compound; functional; remark; result
Sb3Mn deposited on ZrO2; r2SCAN meta-GGA; "a learned potential made the glass; this method failed a lab check: effective work function on HfO₂"; effective metal work function 4.447 eV
P4/nmm TmOI(001)/Pnma YCuS2(101) stack; r2SCAN+rVV10 with HSE06 band edges; 4f levels left out; "valence band offset (TmOI relative to YCuS2) -1.15 eV; conduction band offset (TmOI relative to YCuS2) 0.21 eV"
Ni3Mo deposited on Al2O3; r2SCAN meta-GGA; a learned potential made the glass; "Φ_m of the separated electrode 4.437 eV; unrelaxed interfacial separation energy per unit area 1.521 J/m^2"
P63/mmc Al5C3N(0001)/P-4m2 AlInAs2(112) [zincblende (110)] stack; r2SCAN+rVV10 with HSE06 band edges; -; "valence band offset (Al5C3N relative to AlInAs2) -0.43 eV; conduction band offset (Al5C3N relative to AlInAs2) 0.48 eV"